Calculations on an O atom (bonded to 1 In, 1 Ga and 2 Zn; 3.23 Å from the defect) at interstitial H (charge -1; as H on metal; nearest metals Ga at 1.6 Å, Zn at 1.8 Å, Zn at 2.9 Å, Ga at 3.1 Å and Zn at 3.5 Å) in amorphous InGaZnO4 with DFT (r2SCAN) (remark: such values missed their lab check; a learned potential made the glass; usually not the lowest form at this charge; includes a lasting rearrangement of the glass) yield a ¹⁷O QCC (C_Q) of -2.98 MHz and a η_Q of 0.41.

With r²SCAN+rVV10, we obtain for a surface Hf atom (bonded to 6 O, and to O of the adsorbate; 3.2 Å below the adsorbate-free surface's top heavy atom) beside intact adsorbed EtCOOH on a-HfO2 with OH coverage of 6.7 nm⁻² (θ = 0.84 nm⁻²) (remark: one small patch, and a learned potential made the glass) a smallest bond length d(Hf–O) of 2.01 Å, a largest bond length d(Hf–O) of 2.25 Å and a d(Hf–O_ads) of 2.34 Å.

Calculations on Si2H6 adsorbed on Cl-passivated Si(100)-2×1 with each dimer atom bonded to one Cl (surface cell area 1.18 nm²) with transition-state theory on optB88-vdW//r²SCAN+rVV10 (remark: not checked against measurements; a lower, reacted state exists) yield a log10(k_des/s⁻¹) for molecular desorption at 150 °C of 12.2, a log10(k_des/s⁻¹) for molecular desorption at 250 °C of 12.7 and a log10(k_des/s⁻¹) for molecular desorption at 350 °C of 13.0.

Calculations on the reaction SiH* → H* + Si* on Si-terminated NbSi2(10-12) with r²SCAN+rVV10//rev-vdW-DF2 (remark: not checked against measurements) yield a reaction energy with each species adsorbed separately of 0.00 eV.

With ωB97M-V/SMD//B3LYP-D4, we obtain for the first transition state in the aqueous cleavage of the Ge-O bond of Ge(OH)3-OSi(OH)3 (a cluster model of SiGe's oxide) by H2O2 (keeping its O-O bond) (3 further explicit waters, etchant at 1 mol/L, associative path; at this point: Ge-O forms and H transfer) a Wiberg bond index of the Ge–O bond to the leaving group of 0.65, an IAO charge on the central Ge atom of 1.74 e, a leaving O atom charge (IAO) of -0.98 e and a Wiberg bond order of the Ge–O bond being formed of 0.35.

Calculations on the CH3/Ru(0001) adsorption system with RPBE//rev-vdW-DF2 (remark: the same calculation in rev-vdW-DF2 missed its lab check on binding energies) yield a Gibbs free energy change on adsorption (harmonic) at 200 °C and 10 Pa of -0.57 eV, a Gibbs free energy change on adsorption (harmonic) at 300 °C and 10 Pa of -0.32 eV and a Gibbs free energy change on adsorption (harmonic) at 400 °C and 10 Pa of -0.08 eV.

Calculations on an ordered monolayer of the sulfonic acid C12H26O3S (R-SO3H → RSO3* + ½ H2, R = dodecyl) on bare Mo(110) surface (4.77 molecules/nm², 1 per cell) with BEEF-vdW on rev-vdW-DF2 geometries (remark: not checked against measurements) yield a reaction energy per molecule relative to the uncoated surface and gas-phase molecules (negative = favorable) of -2.88 eV and a work function of the bare surface of 4.79 eV.

Calculations on a 4-atom cluster of silver on an α-cristobalite SiO2(101) slab terminated with 4.9 single silanols nm⁻² (unreacted with the surface) with rev-vdW-DF2 (remark: the same calculation in r2SCAN+rVV10 missed its lab check; may include a change of the surface itself) yield an energy of the heaped or upright form less the flat-lying form of -0.01 eV.

With r²SCAN on r²SCAN+rVV10 geometries, we obtain for Nb-substituted 2H-WS2 (P63/mmc, 2% of W replaced, N_Nb = 3.7×10²⁰ cm⁻³) (periodically doped bulk layered solid, neutral dopants, cell held at the pristine r2SCAN+rVV10 size and shape, no spin-orbit interaction) (remark: not checked against measurements) a cell volume times rms matrix element of the dopant potential between valence states separated by 0.46 Å⁻¹ and lying 0.34 eV from the band edge of 110 eV Å³.

Calculations on an O atom (bonded to 4 In; to 3 In without the defect; 3.63 Å from the defect) at interstitial H (charge -1; as a hydroxyl; nearest metals In at 2.4 Å, Zn at 2.6 Å, In at 2.8 Å, In at 2.8 Å and In at 3.1 Å) in amorphous In-Ga-Zn oxide (In:Ga:Zn = 4:1:1) with DFT (r2SCAN) (remark: such values missed their lab check; a learned potential made the glass; metals trap two of the electrons, and in HSE06 such forms are almost never as stable as charge +1; includes a lasting rearrangement of the glass) yield a ¹⁷O QCC (C_Q) of 1.65 MHz and a η_Q of 0.77.

With HSE06-D3(BJ)//r²SCAN+rVV10, we obtain for the reaction pyridine → C5H5N(H)* (in which the surface's O-H bond parts, with what it took from the surface in brackets) on amorphous MoO3 with 4.1 × 10¹⁴ OH/cm² (model of Mo native oxide) (surface cell area 1.46 nm²) (remark: not checked against measurements; one patch of a glass that a learned potential made; other bonds change too) an energy change of reaction from isolated reactants to adsorbed products of -1.76 eV.

With r²SCAN+rVV10, we obtain for SF6 on a suspended single layer of MoS2 (intact molecule, surface coverage 0.72 nm^-2) a nearest nonbonded approach of adsorbate F to surface S of 3.36 Å and a largest-magnitude change in S-F bond length on adsorption (signed) of -0.001 Å.

With r²SCAN-D4//ωB97X-D3(BJ), we obtain for the gas-phase dissociative ionization e⁻ + SiHF2Br → SiHF2 + Br⁺ + 2 e⁻ (remark: not checked against measurements) a thermochemical threshold at 0 K of 15.98 eV.

Calculations on the gas-phase dissociative electron attachment e⁻ + CHClBr2 → CHBr2⁻ + Cl with PBE0-D3(BJ)//ωB97X-D3(BJ) (remark: not checked against measurements) yield a thermochemical threshold at 0 K of 1.58 eV.

With ωB97X-D3(BJ), we obtain for the transition state of the gas-phase oxidative addition Pt(CH3)2(cod) + SiH4 → PtH(SiH3)(CH3)2(cod) (singlet path; cod: 1,5-cyclooctadiene) a Si···H separation in the bond undergoing cleavage of 1.56 Å, a MBO of the breaking Si–H bond of 0.72, a Pt···Si separation in the nascent bond of 2.68 Å, a forming-bond Pt-Si Mayer BO of 0.33, a Pt···H separation in the nascent bond of 1.84 Å and a forming-bond Pt-H Mayer BO of 0.24.

With r²SCAN-D4//ωB97X-D3(BJ), we obtain for the gas-phase ion-pair formation e⁻ + BCl2(NHMe) → BCl2⁻ + NHMe⁺ (rearranged) + e⁻ (remark: not checked against measurements) a thermochemical threshold at 0 K of 10.33 eV.